Simulation summary

Formula  Symmetry  Theory  Remark  D(E) averaged from about 0.2 eV below to about 0.2 eV above EF [states/eV per atom]  Fermi velocity averaged over the Fermi surface [10⁵ m/s]
CsCl-type CaPd  Pm-3m  LDA  doubtful: the k-mesh, or the interpolation on it, may be too coarse  0.390  6.030